Calculated properties

rhombohedral SmYFe$_6$ in R3m, (0001) surface / r²SCAN / adsorption energy of H by r2SCAN -0.59 eV / adsorption energy of S by r2SCAN -3.75 eV / adsorption energy of H less that of S by r2SCAN 3.16 eV
cubic MgO$_2$ / r2SCAN+rVV10 / shear modulus 95 GPa / Young's modulus 234 GPa
tetragonal Tb$_2$CuAl in P4/mmm, (103) surface / r²SCAN (remark: perhaps lowered by a distortion) / surface energy 1.31 J/m²
monoclinic Lu$_7$HfW$_8$O$_{32}$ in C2 / HSE06 / volume 11.7 Å³ per atom
LiAgInF5 in C2/c / HSE06 / theoretical least direct gap 4.03 eV / theoretical band gap with spin-orbit coupling 3.94 eV
Pr2Sn2O7 in Fd-3m / HSE06 (remark: without spin-orbit coupling) / complexity factor of the electrons in HSE06 1 / electron mass in HSE06, in the lightest direction 0.34 mₑ / electron mass in HSE06, in the heaviest direction 0.34 mₑ / least vertical distance from the electrons' band to the next, near its edge, in HSE06 1.69 eV / assured complexity factor of the electrons in HSE06 1 / assured density-of-states mass of the electrons in HSE06 0.33 mₑ
monoclinic Ba$_2$SrWO$_6$ in C2/m / G₀W₀@r2SCAN, before the exciton / theoretical band gap by G0W0, before the exciton 4.81 eV
rhombohedral La$_2$MgRuO$_6$ in R-3, P$_\text{i}$ defect / r²SCAN (remark: with the framework broken) / binding energy of one added P atom -1.63 eV